{"compound": "TaTiC2", "space_group": "P2/m", "system": "ε_[001] = +0.75%, uniaxial", "method": "r²SCAN", "lattice constant a [Å]": 5.383, "lattice constant b [Å]": 3.113, "lattice constant c [Å]": 7.688, "density [g/cm³]": 9.778, "mean distance to the nearest neighbour [Å]": 2.180, "shortest distance from Ti to its first shell of neighbours [Å]": 2.168}
{"compound": "Sr2ZrNbO6", "space_group": "P4/mmm", "method": "GGA-PBE", "volume [Å³ per atom]": 14.0}
{"compound": "Pt2SnS3Se3", "space_group": "P3m1", "system": "ε_[11-20] = +1.5%, uniaxial", "method": "r2SCAN+D3(BJ)", "energy relative to the unstrained cell [meV/atom]": 2.103, "uniaxial stress, positive in tension [GPa]": 2.098}
{"compound": "AlAuO2", "space_group": "P3m1", "method": "r²SCAN", "density [g/cm³]": 8.182, "mean distance to the nearest neighbour [Å]": 1.885, "lattice constant a [Å]": 2.986}
{"compound": "In4Sb3I3", "space_group": "P2/m", "system": "-1.5% biaxial strain parallel to (001)", "method": "WC", "density of states at the Fermi level [states/eV per atom]": 0.346, "energy relative to the unstrained cell [meV/atom]": 2.013, "mean in-plane stress, positive in tension [GPa]": -0.731}
{"compound": "CsCl-type AuLu", "method": "GGA-PBE", "bulk modulus [GPa]": 95}
{"compound": "Ti2CaBaO6", "space_group": "R3m", "method": "GGA-PBE", "energy of formation [eV per atom]": -3.08}
{"compound": "AlGaO3", "space_group": "R3c", "method": "LAK", "energy of formation [eV per atom]": -2.75}
{"compound": "Pt2Ir2GeSi3", "space_group": "Pm", "system": "-1% biaxial strain parallel to (001)", "method": "GGA-PBE", "volume [Å³ per atom]": 15.1}
{"compound": "SnPbCs2Br6", "space_group": "P4/m", "method": "PET-OMat-S+D3(BJ) (machine-learned potential)", "bulk modulus [GPa]": 21}
{"compound": "PtBi2", "space_group": "P31m", "system": "-1.2% biaxial strain in the (0001) plane", "method": "GGA-PBE", "density of states within about 0.2 eV of the Fermi level [states/eV per atom]": 0.415, "mean in-plane stress, positive in tension [GPa]": -1.223}
{"compound": "SnGe2Se3", "space_group": "P-3m1", "system": "+3% biaxial strain in the (0001) plane", "method": "r²SCAN", "energy relative to the unstrained cell [meV/atom]": 12.88, "mean in-plane stress, positive in tension [GPa]": 2.794}
{"compound": "Pt5RuGeSi5", "space_group": "Pm", "method": "PET-OMat-S (machine-learned potential)", "volume [Å³ per atom]": 14.9}
{"compound": "Al4VHgSe8", "space_group": "F-43m", "method": "GGA-PBE", "volume [Å³ per atom]": 23.1}
{"compound": "Ge2VSbSe5", "space_group": "P3m1", "method": "HSEsol", "largest spin moment on one atom [μB]": 1.952}
{"compound": "In3TiO6", "space_group": "R3", "system": "[11-20] axis strained by +3.6%, remaining dimensions unchanged", "method": "GGA-PBEsol", "density of states within about 0.2 eV of the Fermi level [states/eV per atom]": 0.329, "spin polarisation near the Fermi level [%]": 15.95, "largest spin moment on one atom [μB]": 0.110, "energy relative to the unstrained cell [meV/atom]": 12.67, "uniaxial stress, positive in tension [GPa]": 8.684}
{"compound": "Ta3NbC4", "space_group": "I4/mmm", "system": "-0.75% uniaxial strain along [100]", "method": "optB88-vdW", "density of states within about 0.2 eV of the Fermi level [states/eV per atom]": 0.317}
{"compound": "Bi2Mo3Zr3", "space_group": "R32", "system": "-2% biaxial strain parallel to (0001)", "method": "GGA-PBE", "volume [Å³ per atom]": 19.6}
{"compound": "Al4TeSe2S", "space_group": "P3m1", "system": "-1.5% biaxial strain in the (0001) plane", "method": "PBE+D3(BJ)", "lattice constant a [Å]": 3.714, "lattice constant c [Å]": 16.44, "density [g/cm³]": 3.598, "mean distance to the nearest neighbour [Å]": 2.458, "shortest distance from Te to its first shell of neighbours [Å]": 2.592, "longest distance from Te to its first shell of neighbours [Å]": 2.592}
{"compound": "cubic CaF2", "system": "-1% biaxial strain parallel to (111)", "expt.": "unstrained CaF2 (fluorite, Fm-3m): electronic permittivity 2.06 (at optical frequencies)", "method": "DFT-LDA", "lowest optical phonon at the zone centre (negative if imaginary) [cm⁻¹]": 272.3, "mean electronic relative permittivity": 2.377}
{"compound": "ordered CsCl0.8I0.2", "space_group": "P4/mmm", "method": "GGA-PBE", "remark": "without LO-TO splitting", "top optical phonon [cm⁻¹]": 139}
{"compound": "Pt2Co3Fe5", "space_group": "P4/mmm", "method": "MACE-MPA-0 (machine-learned potential)", "volume [Å³ per atom]": 12.7}
{"compound": "ordered W0.625Mo0.375", "space_group": "P2", "system": "under 16 GPa pressure", "method": "GGA-PBE", "volume [Å³ per atom]": 15.3}
{"compound": "rock-salt NbC", "space_group": "Fm-3m", "system": "on the lattice of NbN", "method": "AM05", "density of states within about 0.2 eV of the Fermi level [states/eV per atom]": 0.341, "mean Fermi velocity [10⁵ m/s]": 8.536}